{"compound": "Bi8Te9S3", "space_group": "Pm", "method": "vdW-DF2", "electron effective mass [m0]": 0.25}
{"compound": "Ga2Al3P3As2", "space_group": "Imm2", "method": "r2SCAN", "remark": "doubtful", "electron effective mass [m0]": 0.37}
{"compound": "NaLuAs2O6", "space_group": "R3, #146", "method": "GAM", "electron effective mass [m0]": 0.95}
{"compound": "BaSrLaTaO6", "space_group": "Cm, #8", "method": "optB88-vdW", "electron effective mass [m0]": 0.91}
{"compound": "Cd2HgZnTe4", "space_group": "Amm2, #38", "method": "PBEsol", "remark": "doubtful: the gap is so narrow that the bands may be inverted", "electron effective mass [m0]": 0.03}
{"compound": "As2SSe2", "space_group": "R-3m, #166", "method": "r2SCAN+D3(BJ)", "electron effective mass [m0]": 0.15}
{"compound": "Cd2Sn2P3Sb", "space_group": "C2, #5", "method": "r2SCAN", "electron effective mass [m0]": 0.04}
{"compound": "PtTeO3", "space_group": "P21/m", "method": "rVV10", "electron effective mass [m0]": 0.95}
{"compound": "CsRbIn2I4", "space_group": "C2", "method": "r2SCAN", "electron effective mass [m0]": 0.58}
{"compound": "PbHg2S3", "space_group": "Cc, #9", "method": "SOGGA", "electron effective mass [m0]": 0.30}
{"compound": "Sr5Ca3Ru2N8", "space_group": "P1", "method": "MS0", "remark": "doubtful: the gap is so narrow that the bands may be inverted", "electron effective mass [m0]": 0.99}
{"compound": "Ca2SiO4", "space_group": "Fddd, #70", "method": "MS0", "electron effective mass [m0]": 0.47}
{"compound": "ScSbO4", "space_group": "Cmmm, #65", "method": "mBJ", "electron effective mass [m0]": 0.44}
{"compound": "Ca4Mg2Sb3As", "space_group": "Cm, #8", "method": "r2SCAN", "electron effective mass [m0]": 0.33}
{"compound": "CaZn4Se4Te", "space_group": "Imm2, #44", "method": "WC", "electron effective mass [m0]": 0.12}
{"compound": "Ba4P2FBr", "space_group": "P2/m, #10", "method": "mTASK", "electron effective mass [m0]": 0.52}